Pd6AuCu (space group P4/mmm), +2.4% uniaxial strain along [001] | PBEsol | DOS near EF (about ±0.2 eV): 1.042 states/eV per atom | total energy per atom referenced to zero strain: 2.842 meV per atom | tension-positive uniaxial stress: 2.643 GPa
CuAl2-type dichromium boride, -1% uniaxial strain along [001] | r2SCAN | DOS near EF (about ±0.2 eV): 0.765 states/eV per atom | total energy per atom referenced to zero strain: 1.189 meV per atom | tension-positive uniaxial stress: -4.124 GPa
TaAg (space group Pm-3m), on the lattice of TaRu | AM05 | DOS near EF (about ±0.2 eV): 0.650 states/eV per atom | average Fermi velocity: 3.453 10⁵ m/s
Sc2GeSe (space group Cmcm), on the lattice of Sc2SiSe | r2SCAN | DOS near EF (about ±0.2 eV): 0.410 states/eV per atom
FeCo4Sn5 (space group P4/mmm), on the lattice of FeCo4Al5 | PBEsol | DOS near EF (about ±0.2 eV): 0.711 states/eV per atom
Fe4NiGa2 (space group R-3m), +1.5% biaxial strain in the (0001) plane | PBEsol | DOS near EF (about ±0.2 eV): 0.514 states/eV per atom | spin polarization P close to the Fermi level: 3.71 % | maximum spin magnetic moment on a single atom: 2.197 μ_B | half-trace of the in-plane stress tensor (compression negative): 6.114 GPa
PbSi4C4Sn (space group Cm) | r2SCAN | DOS near EF (about ±0.2 eV): 0.134 states/eV per atom
FeGeOS (space group P4/nmm) | r2SCAN+rVV10 | DOS near EF (about ±0.2 eV): 0.302 states/eV per atom | spin polarization P close to the Fermi level: -67.08 % | maximum spin magnetic moment on a single atom: 3.535 μ_B
zinc-blende niobium nitride, at 1.5 GPa | r2SCAN | DOS near EF (about ±0.2 eV): 0.667 states/eV per atom | average Fermi velocity: 3.899 10⁵ m/s | enthalpy with the P63/mmc phase taken as zero: 253.5 meV per atom
Cu3GeO4 (space group I-42m) | LDA | DOS near EF (about ±0.2 eV): 0.750 states/eV per atom | spin polarization P close to the Fermi level: -51.57 % | maximum spin magnetic moment on a single atom: 0.253 μ_B
HfCrAl6 (space group P4/mmm) | optB88-vdW+SOC | DOS near EF (about ±0.2 eV): 0.408 states/eV per atom | maximum spin magnetic moment on a single atom: 1.779 μ_B | maximum absolute local orbital moment: 0.003 μ_B
Cr3W2 (space group C2/m) | BEEF-vdW | DOS near EF (about ±0.2 eV): 0.689 states/eV per atom